r2SCAN on r2SCAN+rVV10 geometries run on GeSe in non-crystalline form, reaction Ge-Ge + HF → Ge-F + H-Ge of one molecule with one Ge-Ge bond, one 2.62 Å Ge–Ge bond picked for a low transition state, attacked Ge bonded to 2 Se and 2 Ge, leaving Ge bonded to 1 Se and 2 Ge at 81° and 101° to the bond (remark: the same calculation in r2SCAN+rVV10 missed its lab check on reaction energies; a learned potential made the glass; other bonds change too) finished: energy of reaction from the separated gas molecule and glass, negative when energetically favored = 0.74 eV
hybrid DFT (HSE06) run on m-HfO2, defect pair of Ba substituting for Hf and an O vacancy defect (Ba(Hf)–Vac(O)), on O bonded to 3 Hf at 2.08 Å on average, magnetization 0 μB per cell at charge -2 and 1 μB per cell at charge -3 (remark: from an extrapolated curve; such values missed their lab check) finished: Franck–Condon energy EFC in final charge state -3, from the ground-state geometry of initial charge state -2 = 0.74 eV, Huang-Rhys parameter for charge state -3, from the relaxed geometry of charge state -2 = 18
RPBE//r2SCAN+rVV10 run on F/H-terminated AlN(10-10) (one F per surface Al, one H per surface N), etch step *Al + *NH2 + HBr(g) → *Al-Br + NH3(g) (HBr turning NH2 into NH3; once the site has reacted with 1 HBr), supercell cross-section 0.93 nm² (remark: not checked against measurements; a higher saddle may lie on the way; a lower path may exist; includes the relief of any strain from the step before; the reference surface relaxed to a lower form; the saddle covers only a later part of the step; the saddle covers only part of the step) finished: transition-state energy relative to the adsorbed products = 0.08 eV
LAK on r2SCAN geometries run on heavily doped InAs (F-43m) with 1.56% substitution of In by Ca ([Ca] = 2.8×10²⁰ cm⁻³), periodic impurity array (q = 0), undoped r2SCAN+rVV10 latt. params., w/o SOC (remark: not checked against measurements) finished: Ω_cell × rms hole–dopant matrix element Mkk′ for k and k′ 0.45 Å⁻¹ apart at 0.17 eV from the band edge = 28 eV Å³